Crystal & Symmetry & expt. & Theory & Remark & E$_{f}$ [eV/atom] \\
\hline
Al2Te3 & I41md & Al2Te3 (phase not stated): formation enthalpy -78 kcal/mol (298 K, combustion microbomb calorimetry) & LDA & doubtful: it includes the strain energy of another functional's geometry & -0.35 \\
Mg$_{4}$CdHgZn$_{2}$Se$_{8}$ & Pm & - & r²SCAN & - & -1.05 \\